| Compound | Symmetry | Case | Theory | Remark | Result | experiment |
|---|---|---|---|---|---|---|
| splitting of adsorbed SiBrCl₃ into adsorbed SiBrCl₂ and one chlorine adatom on the silicon-terminated (210) face of TiSi (axis lengths b < c < a) | - | - | harmonic transition-state theory on RPBE//rev-vdW-DF2 | - | log10 of the backward rate constant in site⁻¹ s⁻¹ at 300 °C and unit coverages -4.2; log10 of the reactive sticking coefficient at 300 °C -11.0 | - |
| atomic silicon adsorbed on the Si-terminated (010) surface of TiSi₂ in the C49 structure | - | ideal surface with the energetically preferred termination | DFT-r2SCAN | not checked against measurements; this ideal face wouldn't be stable in equilibrium | effective energy of formation at 300 °C with respect to the bulk stoichiometric crystal -0.86 eV | - |
| single W atom adsorbed at the B step edge (triangular microfacet) of Au(111) | - | - | RPBE | the same calculation in r2SCAN+rVV10 missed its lab check on barriers; it may sink or react before it hops | E_a for hopping on the upper terrace 0.112 eV | - |
| tetragonal rutile tin(IV) oxide | - | complex formed by silicon replacing tin and the tin vacancy, lowest-energy state along the hop path | DFT-HSE06 | a rival form or path lies close; not checked against measurements | lowest principal elastic dipole moment at charge -4 and E_F = E_v (positive sign: defect expands the lattice) -4.9 eV; elastic dipole tensor, middle principal component, q = -4, E_F at VBM, positive if the defect expands the lattice -3.4 eV; maximum eigenvalue of the elastic dipole tensor P_ij for q = -4 and E_F = E_VBM (positive = expansive) -2.9 eV | - |
| gas-phase reaction Pd(dmap)2 → Pd(dmap) + dmap | - | dmap: 1-dimethylamino-2-propoxo | r2SCAN-D4//PBE0-D3(BJ) | not checked against measurements | bond dissociation enthalpy (BDE) at 298 K 393.3 kJ/mol | - |
| a-SiO₂ (4.1 OH/nm²) | - | reaction O-H* + Hf(MeCp)2Me(OMe) → O-Hf(MeCp)2(OMe)* + CH4 (Hf(MeCp)2Me(OMe) = methoxo(methyl)bis(methylcyclopentadienyl)hafnium) at a full inhibitor layer of trimethoxy(propyl)silane (bound by Si(nPr)(OMe)3 + H* → SiC5H13O2* + CH4O; 2.8 per nm²), less one molecule per cell,, 1.45 nm² periodic slab model | HSE06-D3(BJ)//r2SCAN+rVV10 | not checked against measurements; an unconfirmed saddle; one patch of a glass that a learned potential made; the slab has a lower form | E_TS − E(separated reactants) 0.38 eV; E_TS − E_IS, with the adsorbed state as initial state (IS) 1.28 eV; increase in TS energy caused by the inhibitor, relative to the uninhibited surface, each at its best site 1.18 eV | - |
| STHs (O-O peroxide defect, q = +2) in a-In-Ga-O (In/Ga = 1/5) | - | localized within a few Å of an O site at the valence band maximum, originally coordinated by two Ga (1.82, 2.07 Å) and one In (2.08 Å) | DFT-r2SCAN | a learned potential made the glass; not checked against measurements, and a related check on crystals missed; a single hole may be bound too weakly; one site in one model; a lower form of another sort isn't counted; the holes would rather be in the valence band | (+2/+1) level's depth below the conduction band minimum 2.24 eV; (+2/+1) level relative to the valence band maximum -0.15 eV | - |
| homogeneous gas reaction in which NiCl₂ and BH₃ swap ligands to yield NiHCl and BH₂Cl | - | - | collision-limit rate theory on r2SCAN-D4//ωB97X-D3(BJ) | not checked against measurements; no saddle was found, and the real rate may be far lower; the pair may be trapped as a complex | log10 of an upper limit on the rate constant (cm³ molecule⁻¹ s⁻¹) at 100 °C in the high-pressure limit -15.6; log10 of an upper limit on the rate constant (cm³ molecule⁻¹ s⁻¹) at 200 °C in the high-pressure limit -13.8; log10 of an upper limit on the rate constant (cm³ molecule⁻¹ s⁻¹) at 300 °C in the high-pressure limit -12.7; log10 of an upper limit on the rate constant (cm³ molecule⁻¹ s⁻¹) at 400 °C in the high-pressure limit -11.9 | - |
| (C, O)-codoped wurtzite AlN (2.08% and 2.08% of anion sites, respectively) | - | Al₄₈CN₄₆O supercell, zero stress, monodomain | DFT-HSE06 | the same calculation in r2SCAN+rVV10 missed its lab check | d33 5.1 pm/V; d31 -2.1 pm/V; d15 -2.5 pm/V; effective piezoelectric coefficient d33,f of a clamped film along c 3.85 pm/V | - |
| beta-Ga2O3 | C2/m | C on O's site next to a vacancy of O, charge +1, spin 1/2, on the O site with 3 Ga at a mean 1.91 Å and the O site with 4 Ga at a mean 2.01 Å, about Cs symmetry, nucleus: Ga with 4 O at 1.79 to 2.04 Å, part of the defect, 4.96 Å from the atom with the most spin | PBEsol on HSE06 geometries | this charge is never the stable one; the isotropic part lacks core polarization | isotropic hf interaction constant a of ⁶⁹Ga 0.16 MHz; anisotropic part (A∥ − a_iso)/2 of the ⁶⁹Ga hyperfine interaction 0.13 MHz | - |
| CsCl-type LiAg | Pm-3m | averaged over orientations, single crystal with fully diffuse surfaces | PBEsol + a Boltzmann size-effect model | not checked against measurements; its bulk resistivity comes from a calculation that missed its lab check | thin-film resistivity at 295 K and 5 nm thickness 16.6 uOhm cm; thin-film resistivity at 295 K and 10 nm thickness 12.1 uOhm cm; thin-film resistivity at 295 K and 20 nm thickness 9.58 uOhm cm; thin-film resistivity at 295 K and 50 nm thickness 8.04 uOhm cm | - |
| gas-phase reaction Ir(C5Me5)(cod) → Ir(cod) + C5Me5 | - | cod: 1,5-cyclooctadiene | a collision-limit estimate on r2SCAN-D4//PBE0-D3(BJ) | not checked against measurements | maximum possible log10 k∞ at 200 °C, k∞ in s⁻¹ -27.2; maximum possible log10 k∞ at 300 °C, k∞ in s⁻¹ -18.6; maximum possible log10 k∞ at 400 °C, k∞ in s⁻¹ -12.6 | - |
| Si occupying a Ni site at the coincidence-site-lattice Σ5 (210)[001] symmetric tilt boundary in fluorite NiSi₂ | - | one antisite per 1.30 nm² of boundary area | RPBE | not checked against measurements | lowest segregation energy, referenced to a substitutional site in bulk NiSi₂ (negative values favour segregation) -1.27 eV | - |
| the reaction C2H5* → CH3CH* + H* on W(110) | - | - | RPBE//rev-vdW-DF2 | - | E_TS − E_IS, with the adsorbed reactant as initial state 0.50 eV | - |
| SiO₂ on Si₀.₇₅Ge₀.₂₅(001) biaxially strained to the Si lattice constant | - | Si atom (bonded to 1 O at 1.74 Å, 1 Si at 2.33 Å and 1 Ge at 2.44 Å; 3.1 Å from the defect's centre; 0.8 Å into the amorphous SiO2 from the interface) at an O vacancy with added F (charge -1; 3.8 Å into the amorphous SiO2 from the interface) in a stack | PBEsol ΔSCF on HSE06 geometries | atoms' shifts narrowly missed their lab check; one small model of the interface; the alloy is an ordered stand-in; the frozen core made Si's shifts 12% too large in test molecules | Si 2p core-level shift relative to the same atom in the defect-free structure -2.13 eV; Si 2p initial-state shift referenced to the same atom without the defect -1.68 eV; contribution of final-state screening to the silicon 2p XPS shift compared with the same atom without the defect -0.45 eV | - |
| wurtzite BeO | P63mc | averaged over directions | r2SCAN + Boltzmann transport (3- and 4-phonon and isotope scattering) | not checked against measurements | phonon heat conductivity at a temperature of 200 K 707 W m⁻¹ K⁻¹; phonon heat conductivity at a temperature of 300 K 354 W m⁻¹ K⁻¹; phonon heat conductivity at a temperature of 400 K 232 W m⁻¹ K⁻¹; phonon heat conductivity at a temperature of 600 K 133 W m⁻¹ K⁻¹ | thermal conductivity 240 W/(m K) (99.5% pure ceramic) |
| low-density amorphous InGaZnO₄ (5.24 g/cm³) | - | Zn atom (bonded to 4 O; 3.16 Å from the defect) at an O vacancy holding one H (charge -1; as H on metal; the missing O was bonded to 1 In, 1 Ga and 1 Zn; nearest metals In at 1.5 Å, Ga at 1.7 Å, Zn at 1.9 Å, Zn at 3.4 Å and Zn at 3.4 Å) | DFT-r2SCAN | such values missed their lab check; a learned potential made the glass; metals trap two of the electrons, and in HSE06 such forms are almost never as stable as charge +1 | ⁶⁷Zn NQCC (C_Q) -16.7 MHz; EFG asymmetry parameter η 0.66 | - |
| elemental silicon-I | - | zirconium at an interstitial site, total magnetic moment 2 μB for q = +2 and 3 μB for q = +1 | HISS | the spin is unsure; such values missed their lab check | Franck–Condon energy E_FC in final charge state +2, from the ground-state geometry of initial charge state +1 0.08 eV; Huang–Rhys factor on the q = +2 potential energy surface, starting from the q = +1 structure 3.0; 1D effective phonon energy ħΩ, charge +2, +2/+1 CCD 28 meV; Franck–Condon energy E_FC in final charge state +1, from the ground-state geometry of initial charge state +2 0.08 eV; Huang–Rhys factor on the q = +1 potential energy surface, starting from the q = +2 structure 2.8; 1D effective phonon energy ħΩ, charge +1, +2/+1 CCD 29 meV | - |
| polar orthorhombic (Pca2_1) Hf₀.₅Zr₀.₅O₂, Gd on 3.12% of cation sites, Sc on 3.12% of cation sites, compensating O vacancies on 1.56% of O sites | - | no applied stress, Hf₁₅Zr₁₅GdScO₆₃ quasirandom supercell (one configuration), homogeneous reversal via polar-spacer layer interchange | DFT-PBEsol | not checked against measurements; the band's highest image may be no saddle; another path to the same state is lower | ferroelectric switching energy barrier 96.6 meV per formula unit | - |
| homogeneous gas reaction in which VOCl₃ and BH₃ swap ligands to yield VH(O)Cl₂ and BH₂Cl | - | - | transition-state theory with Eckart tunneling on PW6B95-D3(BJ)//ωB97X-D3(BJ) | not checked against measurements; overstated, as the saddle lies below the reactants | base-10 logarithm of the limiting high-pressure rate constant k_∞ in cm³ molecule⁻¹ s⁻¹ at 100 °C -12.4; base-10 logarithm of the limiting high-pressure rate constant k_∞ in cm³ molecule⁻¹ s⁻¹ at 200 °C -11.9; base-10 logarithm of the limiting high-pressure rate constant k_∞ in cm³ molecule⁻¹ s⁻¹ at 300 °C -12.1; base-10 logarithm of the limiting high-pressure rate constant k_∞ in cm³ molecule⁻¹ s⁻¹ at 400 °C -12.2 | - |
| amorphous In-Ga-Zn oxide (In:Ga:Zn = 1:3:2) | - | In atom (bonded to 4 O and 1 H; to 5 O without the defect; 1.98 Å from the defect) at an O vacancy holding one H (charge +1; as H on metal; the missing O was bonded to 2 In, 1 Ga and 1 Zn; nearest metals Ga at 1.7 Å, In at 2.1 Å, In at 2.6 Å, Zn at 2.6 Å and Ga at 3.7 Å) | LAK on r2SCAN geometries | such values missed their lab check, which had only other elements; a learned potential made the glass | C_Q (e²qQ/h) of ¹¹⁵In -327 MHz | - |
| Ru(CH2C(CH)CH2)(CO)3 adsorbed on Ru(0001) precovered with 12.6 O per nm² | - | 1.59 nm² cell | r2SCAN+rVV10//rev-vdW-DF2 | the same calculation in rev-vdW-DF2 missed its lab check on clean surfaces; a ligand is bound by another atom than usual | E_ads − E_ads(clean surface), positive if weaker 4.35 eV | - |
| elementary step CH₂CHCCH₂* + * → CH₂CCHCH* + H* on Rh(111) | - | - | RPBE//rev-vdW-DF2 | - | E_TS − E_IS, with the adsorbed reactant as initial state 0.59 eV | - |
| gaseous PtI3 | - | name: platinum triiodide | binary-encounter-Bethe (BEB) theory on Hartree-Fock orbitals with an ωB97M-V threshold | not checked against measurements; Hartree-Fock's electronic state may differ from DFT's | total electron impact ionisation cross-section at 70 eV 19.5 Å²; total electron impact ionisation cross-section at 100 eV 18.2 Å²; total electron impact ionisation cross-section at 200 eV 13.7 Å²; total electron impact ionisation cross-section at 500 eV 7.78 Å²; total electron impact ionisation cross-section at 1000 eV 4.65 Å² | - |
| AlCl₃/amorphous HfO₂ adsorption system with a bare substrate | - | adsorbed as the whole molecule, 0.84 per square nanometre | HSE06-D3//r2SCAN+rVV10 | not checked against measurements; one small patch, and a learned potential made the glass; counts from the monomer, though the vapour can be largely dimers | E_ads (negative for stable adsorption) -3.87 eV | - |
| H2O adsorbed on Al-terminated γ-TiAl(110) | - | - | detailed balance with unit sticking on RPBE//rev-vdW-DF2 | the same calculation in rev-vdW-DF2 missed its lab check on binding energies | log10(k_des/s⁻¹) at 200 °C 12.4; log10(k_des/s⁻¹) at 300 °C 12.7; log10(k_des/s⁻¹) at 400 °C 12.9 | - |
| amorphous In-Zn oxide (In:Zn = 1:1) | - | O atom (bonded to 2 In and 2 Zn; 3.33 Å from the defect) at an O vacancy holding one H (charge +1; as H on metal; the missing O was bonded to 3 In and 1 Zn; nearest metals Zn at 2.0 Å, In at 2.2 Å, In at 2.2 Å, In at 2.7 Å and Zn at 3.3 Å) | HSE06 on r2SCAN geometries | such values missed their lab check; a learned potential made the glass | ¹⁷O C_Q -1.97 MHz | - |
| clean (100)-oriented TiN surface | - | RuO4 adsorbed on a full inhibitor layer of thiophene (bound by thiophene → C4H3S* + ½ H2; 3.9 per nm²), less one molecule per cell,, 1.78 nm² periodic slab model | r2SCAN+rVV10 | not checked against measurements; its electronic state is in doubt | adsorption energy for molecular (undissociated) adsorption, negative if favorable -4.86 eV | - |
| wurtzite gallium mononitride | - | complex formed by arsenic replacing nitrogen and oxygen replacing nitrogen, charge +1, atom: O with 4 Ga at 2.00 to 2.03 Å, part of the defect | HSE06 ΔSCF on r2SCAN geometries | such values missed their lab check | O 1s BE shift referenced to the oxygen-on-nitrogen defect with charge +1 -0.08 eV | - |
| gas-phase dissociative ionization e⁻ + Mo(NtBu)2Me → Mo(NtBu)2 + CH3⁺ + 2 e⁻ | - | - | PBE0-D3(BJ)//ωB97X-D3(BJ) | not checked against measurements; a ground state's spin is unsure | thermodynamic energy threshold E_thr at 0 K 12.90 eV | - |
| wurtzite GaN with 16.7% Gd on the cation sublattice | - | (0001) film, ε_xx = ε_yy = +1%, single SQS cell (Ga₄₀Gd₈N₄₈) | DFT (LDA) | not checked against measurements | static dielectric constant perpendicular to c at fixed strain 11.30; static k value along c at fixed strain 13.30 | - |
| an isolated pair of neutral S and Cr atoms | - | lowest electronic state found, relative to the separate atoms | scalar-relativistic LDA | not checked against measurements | interaction energy at a separation of 1.8 Å -3.717 eV; interaction energy at a separation of 2 Å -4.411 eV | - |